First-principles data

Within ωB97X-D3(BJ), the pre-reaction complex of the gas-phase protolysis MoOCl₄ + PH₃ → MoO(PH₂)Cl₃ + HCl (singlet) is found to have a Mo-Cl distance (bond that the reaction breaks) of 2.29 Å, a Mo-Cl Mayer bond order (bond that the reaction breaks) of 1.06, a H-P distance (bond that the reaction breaks) of 1.41 Å, a H-P Mayer bond order (bond that the reaction breaks) of 0.96, a Mo-P distance (bond that the reaction forms) of 2.78 Å and a Mo-P Mayer bond order (bond that the reaction forms) of 0.47.